With a mean-field microkinetic model on r2SCAN+rVV10//rev-vdW-DF2 (worse than guessing on published processes), we obtain for thermal ALD of PtSi on Si-terminated PtSi(011) (b < a < c setting) using Pt(CH2CHCH2)2 followed by SiH2I2 (doses: 10 Pa for 2 s then 100 Pa for 10 s, with 5 s purges) (remark: this model missed its lab check; growth from the precursor alone may be false; the model has no sink for the precursor's carbon, so any that stays limits growth; some by-products' volatility is assumed; no growth of PtSi, with solid C favoured; that may be false, as this functional puts deposition too far uphill) a net Pt atom uptake per ALD cycle at 300 °C of 0.00 atoms/nm² and a net Si atom uptake per ALD cycle at 300 °C of 0.00 atoms/nm².
With a mean-field microkinetic model on RPBE//rev-vdW-DF2 (worse than guessing on published processes), we obtain for thermal ALD of Pt on Pt(111) from Pt(MeCp)(CH3)3, then chd (doses: 10 Pa for 2 s then 100 Pa for 10 s, with 5 s purges, chd: 1,3-cyclohexadiene) (remark: this model missed its lab check; the model has no sink for the precursor's carbon, so any that stays limits growth; no growth of Pt; that may be false, as this functional puts deposition too far uphill) a net Pt atom uptake per ALD cycle at 100 °C of 0.00 atoms/nm², a net Pt atom uptake per ALD cycle at 200 °C of 0.00 atoms/nm², a net Pt atom uptake per ALD cycle at 300 °C of 0.00 atoms/nm² and a net Pt atom uptake per ALD cycle at 400 °C of 0.00 atoms/nm².